the reaction Mo(C6H6)* → Mo* + C6H6* on Mo(110) by harmonic transition-state theory on optB88-vdW//rev-vdW-DF2 (remark: the same calculation in rev-vdW-DF2 missed its lab check on barriers) -> log10 of the forward rate constant in s⁻¹ (200 °C) 9.4, log10 of the forward rate constant in s⁻¹ (300 °C) 10.0, log10 of the forward rate constant in s⁻¹ (400 °C) 10.5, log10 of the backward rate constant in s⁻¹ (300 °C, per site at unit coverages) 9.3